(100) A15 Nb3Ge surface by r2SCAN -> work function 3.75 eV
Sr2YTaO6 (space group I4/m), (001) surface by r2SCAN -> surface energy γ 1.24 J/m^2
(121) La3Pd4Zn4 surface (space group Immm) by r2SCAN -> surface energy γ 0.98 J/m^2
Cu2MgO2 (space group I41/amd) by r2SCAN -> atomic volume 11.5 Å³/atom
NbSe4 (space group P4/mcc) by r2SCAN -> net spin moment 0.00 μ_B/atom
(10-1) NaCuS2 surface (space group P21/c) by r2SCAN+rVV10 (remark: may be polar) -> surface energy γ 0.48 J/m^2
Gd3CuO6 (space group P-1) by r2SCAN+U -> bulk modulus B_0 138 GPa
ZrP2Se6 (space group R3) by r2SCAN -> atomic volume 29.1 Å³/atom
ScGeTe4 (space group Cmc21) by r2SCAN0 -> theoretical energy gap 0.00 eV
Ba2Cu3O5 (space group Cmmm) by r2SCAN -> theoretical E_g (direct) 0.86 eV, theoretical E_g^SOC 0.56 eV
spinel ZnRh2O4 by r2SCAN -> electronic part of the relative permittivity at the r²SCAN level 7.14
CrMnB2 (space group Amm2) by r2SCAN -> theoretical energy gap 0.00 eV
CuCd2GaTe4 (space group I-4) by r2SCAN -> atomic volume 31.0 Å³/atom
Ba3Fe2O6 (space group Cmce), double counting: fixed, bands: pbesol, kelvin: 600 by PBEsol+DMFT at 600 K with a fixed double counting, paramagnetic -> DMFT bandgap E_g in the PM phase 0.97 eV, largest long-time local moment (z component, paramagnetic DMFT) 3.98 Bohr magnetons, maximum DMFT instantaneous local moment √⟨m_z²⟩ 4.05 Bohr magnetons
(10-11) Ti3VGa2N2 surface (space group P3m1) by r2SCAN -> surface energy γ 1.92 J/m^2
AgCrTiS4 (space group I212121) by r2SCAN -> net spin moment 0.00 μ_B/atom